Formula	Space group	Case	Method	Remark	Mean electron effective mass [electron masses]	expt.
monoclinic LuYSi2O7	C2	-	DFT (PBEsol)	-	0.49	-
Hf5SiN8	R-3m	-	DFT (PBE)	-	0.33	-
GaAlP2	R3m	+2.4% shear strain between [0001] and [1-100]	DFT (PBE)	doubtful: the cell may not be fully relaxed	0.27	-
h-BN	-	+1.6% uniaxial strain parallel to [1-100]	DFT (r2SCAN)	-	0.54	-
NaMnBi	P4/nmm	-0.75% biaxial strain in the (110) plane	DFT (r2SCAN)	doubtful: the result may have an error that comes from the set-up or the analysis	0.99	-
monoclinic Pb4SSe2Te	C2/m	uniaxial strain ∥ [010]: +2%, transverse dimensions constant	DFT (PBEsol)	doubtful: the gap is so narrow that the bands may be inverted	0.12	-
orthorhombic SnGeSi2O8	Immm	12 GPa	mBJ	-	0.39	-
tetragonal Ag4ScKO4	I-4m2	10 GPa	DFT (PBEsol)	-	0.26	-
tetragonal GaScBa2O4F2	I4/mmm	-	WC	-	0.46	-
monoclinic ZnPb5S5Se	P2	-	DFT-LDA	doubtful	0.27	-
ZrSnHf2Si4O16	Immm	-	RPBE	-	0.65	-
hexagonal CrSi2	P6422	uniaxial strain ∥ [0001]: +2.4%, transverse dimensions constant	DFT (r2SCAN)	-	0.89	unstrained CrSi2 (C40, P6222): electron mass 20.2 m_e (density-of-states)
orthorhombic AlGaInP3	Imm2	(001)-plane biaxial strain: +3%	revPBE	-	0.11	-
rhombohedral KSbO3	R-3	-	DFT (PBE)	-	0.44	-
triclinic Sn3SeO6	P-1	(001)-plane biaxial strain: -0.8%	DFT-LDA	-	0.67	-
TiRuO3	R3c	-	DFT (r2SCAN)	-	1.44	-
InAl7N8	P3m1	-2% biaxial strain in the (10-10) plane	DFT (PBEsol)	-	0.50	-
AgAlSi2N4	I-4	-	PBE+D2	-	0.33	-
CuPt-ordered In0.5Al0.5P	-	-	PBE+D3	-	0.33	-
orthorhombic GeTi2O6	C222	-	PBE+U	-	1.39	-
tetragonal ZrAl2PbO6	P4/mmm	lattice fixed to that of BaAl2ZrO6	DFT (PBEsol)	-	0.68	-
orthorhombic ordered MoS0.5Se1.5	Imm2	+2% (010) biaxial strain, out-of-plane dimension fixed	GFN1-xTB (tight binding)	doubtful: it relaxed to a cell whose proportions differ from the given one's by over 8%	0.89	-
PbSeO3	-	sheet, -1.5% biaxial strain in its plane	DFT (PBE)	doubtful	0.92	-
MoO3	-	freestanding sheet, ε_biax = -0.75% in plane	DFT (PBEsol)	doubtful	0.52	-